First-principles data

crystal, space group, method, remark, result, experimental value
Sm₃Bi, "Pm3̄m, No. 221", DFT-r2SCAN, 4f moments left out, total magnetic moment per atom 0.10 μB/atom, -
K₂LiOsO₆, "Imm2, No. 44", DFT-HSE06, -, HSE06 band gap 2.48 eV, -
Ag₂PtI₆, "P3̄1m, No. 162", DFT-HSE06, -, calculated band gap Eg 1.32 eV, -
KMnZnAs₂, "I4̄m2, No. 119", DFT-r2SCAN, -, total magnetic moment per atom 0.80 μB/atom, -
TlMgCl₃, "Pnma, No. 62", mBJ, -, calculated minimum direct gap minus fundamental gap with the modified Becke–Johnson potential 0.25 eV, -
cubic SrF₂, -, DFT-PBE, -, total magnetic moment per atom 0.00 μB/atom, -
NaMnCl₄, "R3̄, No. 148", r²SCAN+U, -, calculated band gap Eg 1.39 eV, -
LiCa₂Os₃, "P6₃/mmc, No. 194", DFT-r2SCAN, -, formation energy 0.02 eV/atom, -
Si, "P4₁2₁2, No. 92", DFT-HSE06, -, calculated band gap Eg 1.81 eV, "Si (diamond, Fd-3m): band gap = 1.17 eV"
Mg2SnS4, Pmn21, DFT-r2SCAN, -, formation energy -1.11 eV/atom, -
Lu₂WO₅, "C2/m, No. 12", DFT-r2SCAN, -, crystal density 10.03 g cm⁻³; formation energy with respect to competing phases 59 meV/atom; cohesion energy 7.07 eV/atom, -
LiWN₂, "P6₃/mmc, No. 194", DFT-PBE, -, V/N 9.8 Å³/atom, -
Cs2MnPdCl6, P4/mmm, r²SCAN+U+rVV10, -, V/N 25.6 Å³/atom, -
KLuTe₂, "P3̄m1, No. 164", DFT-HSE06, -, total magnetic moment per atom 0.00 μB/atom, -
CsTc₃Te₃, "P6₃/m, No. 176", r²SCAN+rVV10, -, calculated band gap Eg 0.00 eV, -
Ag₂O₃, "Fdd2, No. 43", DFT-PBE, -, total magnetic moment per atom 0.00 μB/atom, -